DFT results

DFT (r2SCAN) run on amorphous In-Ga-Zn-O (In:Ga:Zn = 2:1:2), O atom (bonded to 4 Zn; 3.77 Å from the defect) at interstitial H (charge -1; as H on metal; nearest metals Zn at 1.6 Å, In at 1.9 Å, Ga at 3.4 Å, Zn at 3.5 Å and Zn at 3.5 Å) (remark: such values missed their lab check; a learned potential made the glass; usually not the lowest form at this charge) finished: ¹⁷O C_Q = 1.14 MHz, asymmetry parameter of the nuclear quadrupole interaction = 0.81
HSE06 on r2SCAN geometries run on amorphous Ga-Zn-O with Ga:Zn = 1:5, O atom (bonded to 1 Ga and 3 Zn; 2.71 Å from the defect) at interstitial H (charge +1; as a hydroxyl; nearest metals Zn at 2.4 Å, Zn at 2.5 Å, Zn at 2.6 Å, Zn at 2.6 Å and Ga at 2.8 Å) (remark: such values missed their lab check; a learned potential made the glass) finished: ¹⁷O C_Q = 3.43 MHz
DFT (r2SCAN) run on amorphous In-Ga oxide (In:Ga = 2:1), O atom (bonded to 2 In and 1 Ga; to 2 In and 2 Ga without the defect; 1.67 Å from the defect) at interstitial H (charge -1; as a hydroxyl; nearest metals Ga at 2.4 Å, In at 2.5 Å, In at 2.6 Å, In at 2.6 Å and In at 2.9 Å) (remark: such values missed their lab check; a learned potential made the glass; it may ionize in a larger cell; metals trap two of the electrons, and in HSE06 such forms are almost never as stable as charge +1) finished: ¹⁷O C_Q = 3.11 MHz, asymmetry parameter of the nuclear quadrupole interaction = 0.72
LAK on r2SCAN geometries run on amorphous Ga-Zn-O with Ga:Zn = 2:1, O atom (bonded to 3 Ga; 3.71 Å from the defect) at an O vacancy holding one H (charge +1; as H on metal; the missing O was bonded to 3 Ga; nearest metals Ga at 1.6 Å, Ga at 2.7 Å, Ga at 3.2 Å, Ga at 3.4 Å and Zn at 3.4 Å) (remark: such values missed their lab check; a learned potential made the glass) finished: ¹⁷O C_Q = 5.56 MHz
HSE06 on r2SCAN geometries run on amorphous In-Ga-Zn-O (In:Ga:Zn = 5:1:3), O atom (bonded to 1 Ga and 3 Zn; 2.64 Å from the defect) at an O vacancy holding one H (charge +1; as H on metal; the missing O was bonded to 2 In and 2 Zn; nearest metals Zn at 1.9 Å, Zn at 2.0 Å, In at 2.2 Å, In at 2.4 Å and Ga at 3.3 Å) (remark: such values missed their lab check; a learned potential made the glass) finished: ¹⁷O C_Q = 3.32 MHz
HSE06 on r2SCAN geometries run on amorphous In-Ga-O with In:Ga = 1:5, O atom (bonded to 3 Ga at 1.84 to 2.08 Å) (the higher in coupling of 2 such), quenched sample no. 8, free of defects (remark: such values missed their lab check; a learned potential made the glass) finished: ¹⁷O C_Q = 5.22 MHz
DFT (r2SCAN) run on amorphous In-Zn-O with In:Zn = 1:5, O atom (bonded to 1 In and 3 Zn at 1.92 to 2.28 Å), quenched sample no. 3, free of defects (remark: such values missed their lab check; a learned potential made the glass) finished: ¹⁷O C_Q = -2.15 MHz, asymmetry parameter of the nuclear quadrupole interaction = 0.52
HSE06 on r2SCAN geometries run on amorphous In-Ga-Zn-O (In:Ga:Zn = 3:2:1), O atom (bonded to 2 In and 1 Ga at 1.87 to 2.12 Å), quenched sample no. 7, free of defects (remark: such values missed their lab check; a learned potential made the glass) finished: ¹⁷O C_Q = 5.47 MHz
HSE06 on r2SCAN geometries run on amorphous In-Ga-Zn-O (In:Ga:Zn = 2:1:3), O atom (bonded to 3 In and 1 Zn; 3.52 Å from the defect) at an O vacancy (charge +2; the missing O was bonded to 2 In and 1 Zn; nearest metals Zn at 2.3 Å, In at 2.3 Å, In at 2.8 Å, In at 3.1 Å and In at 3.2 Å) (remark: such values missed their lab check; a learned potential made the glass) finished: ¹⁷O C_Q = -3.34 MHz
LAK on r2SCAN geometries run on amorphous In-Ga-Zn oxide (In:Ga:Zn = 2:3:1), O atom (neighbours Ga at 1.85 Å (which has 4 O), In at 2.19 Å (6 O), In at 2.43 Å (5 O), In at 2.50 Å (6 O); 2.85 Å from the defect) at interstitial H (charge -1; as H on metal; nearest metals In at 1.7 Å, In at 3.0 Å, Ga at 3.1 Å, Ga at 3.3 Å and Ga at 3.6 Å) (remark: such values missed their lab check; a learned potential made the glass; usually not the lowest form at this charge) finished: ¹⁷O C_Q = 3.31 MHz, asymmetry parameter of the nuclear quadrupole interaction = 0.70
HSE06 on r2SCAN geometries run on amorphous Ga-Zn oxide (Ga:Zn = 1:1), O atom (bonded to 1 Ga and 2 Zn; to 1 Ga and 3 Zn without the defect; 2.42 Å from the defect) at interstitial H (charge -1; as a hydroxyl; nearest metals Zn at 2.3 Å, Zn at 2.4 Å, Ga at 2.6 Å, Zn at 2.9 Å and Ga at 2.9 Å) (remark: such values missed their lab check; a learned potential made the glass; metals trap two of the electrons; includes a lasting rearrangement of the glass) finished: ¹⁷O C_Q = 5.67 MHz
HSE06 on r2SCAN geometries run on amorphous In-Zn-O with In:Zn = 2:1, O atom (bonded to 3 In and 1 Zn at 2.08 to 2.24 Å), quenched sample no. 4, free of defects (remark: such values missed their lab check; a learned potential made the glass) finished: ¹⁷O C_Q = -3.47 MHz